1. [Cu(C2H6O7P2)(H2O)]⁻ anion in water, distorted T-shaped, singlet, ligand bound by 2 phosphoryl O, protonated at alcohol O and phosphoryl O ×2; ligand, in any protonation state: 1-hydroxyethane-1,1-diphosphonate: ωB97M-V/SMD//B3LYP-D4 with no outer waters lowest Wiberg bond order from Cu to the ligand's phosphoryl O 0.07, highest Wiberg bond order from Cu to the ligand's phosphoryl O 0.21, Cu–O(water) Wiberg bond order 0.17